Within SevenNet-l3i5 (machine-learned potential), In₂AuPdZr₂Mg₂ (space group P4̄m2, no. 115) is found to have a formation energy from the elements of -0.38 eV per atom.